Calculated properties

[r2SCAN+rVV10] Si(111), each top Si atom capped by one H, after adsorption of 3.5 HF nm⁻², A = 1.15 nm² per surface cell (remark: a rebuilt layer, which a real surface needn't reach; from a provisional projection): mean H-Si ICOHP (added H bonded to 1 Si) = -6.17 eV, mean H-Si bond order ICOBI (added H bonded to 1 Si) = 0.93